- orthorhombic La$_{8}$IrRuZn$_{6}$ in Cmmm: r²SCAN enthalpy of formation -0.38 eV atom⁻¹